First-principles data

NpFe4Al8 in I4/mmm, (110) surface by r2SCAN meta-GGA (remark: on (110), nearest to Al) → DFT-r2SCAN reaction barrier for H₂O dissociation from the adsorbed molecular precursor 0.59 eV, energy barrier for dissociating gaseous H₂O on the surface (r²SCAN) 0.13 eV, dissociative chemisorption energy of H₂O with fragments on neighbouring sites at the r²SCAN level -1.32 eV, ETS for H₂O dissociation in r2SCAN 0.135 eV
HoRhSn in P-62m by r2SCAN meta-GGA → density ρ 10.40 g/cm^3, E_compound − E_competing phases -76 meV per atom, density of states at the Fermi level 0.54 per eV per atom